Calculations on Si substituting for Sn in SnSe5 [C2/m] (1 in 6) with r2SCAN+D3(BJ) yield a unit-cell edge length a of 12.58 angstrom, a b-axis lattice constant of 3.770 angstrom, a cell parameter along the c axis of 6.411 angstrom, an average bond length at the dopant site (6 nearest neighbors) of 2.482 angstrom and a volume change per atom of -1.301 %.